Simulation summary

Crystal & Symmetry & Theory & Result \\
\hline
YMo$_{2}$SbO$_{9}$ & C2/c & r²SCAN & elastic constant C$_{11}$ 130 GPa; elastic constant C$_{12}$ 41.3 GPa; elastic constant C$_{13}$ 29.8 GPa; elastic constant C$_{22}$ 77.9 GPa; elastic constant C$_{23}$ 35.1 GPa; elastic constant C$_{33}$ 71.2 GPa \\
Na$_{5}$P$_{3}$O$_{10}$·6H$_{2}$O & P$\bar{1}$ & r2SCAN+rVV10 & elastic constant C$_{44}$ 13.3 GPa; elastic constant C$_{55}$ 21.8 GPa; elastic constant C$_{66}$ 10.9 GPa; elastic constant C$_{14}$ -0.8 GPa; elastic constant C$_{15}$ 5.9 GPa; elastic constant C$_{16}$ -5.0 GPa \\
Al$_{2}$Te$_{3}$ & Cc & r2SCAN+rVV10 & elastic constant C$_{46}$ 0.0 GPa \\
NiPd$_{5}$Se$_{8}$ & F$\bar{4}$3m & r²SCAN & elastic constant C$_{11}$ 126 GPa; elastic constant C$_{12}$ 84.0 GPa; elastic constant C$_{44}$ 21.5 GPa \\
weinschenkite (YPO$_{4}$·2H$_{2}$O) & - & r2SCAN+rVV10 & elastic constant C$_{46}$ -2.8 GPa \\
Sr$_{6}$Ti$_{3}$MoO$_{14}$ & Pmm2 & r2SCAN+U & elastic constant C$_{44}$ 78.2 GPa; elastic constant C$_{55}$ 77.6 GPa; elastic constant C$_{66}$ 91.3 GPa \\
SrNi$_{2}$Ge & Pmmn & r²SCAN & elastic constant C$_{11}$ 195 GPa; elastic constant C$_{12}$ 47.4 GPa; elastic constant C$_{13}$ 32.5 GPa; elastic constant C$_{22}$ 112 GPa; elastic constant C$_{23}$ 47.9 GPa; elastic constant C$_{33}$ 106 GPa \\
AgNi(SO$_{4}$)$_{2}$ & P$\bar{1}$ & r2SCAN+U & elastic constant C$_{11}$ 82.1 GPa; elastic constant C$_{12}$ 14.6 GPa; elastic constant C$_{13}$ 24.8 GPa; elastic constant C$_{22}$ 73.2 GPa; elastic constant C$_{23}$ 24.5 GPa; elastic constant C$_{33}$ 54.2 GPa \\